rhombohedral BaSb2Al2O7 (space group R32, rhombohedral), +1.2% axial strain in the [11-20] direction
functional: GGA-PBEsol
static dielectric constant κ: 9.3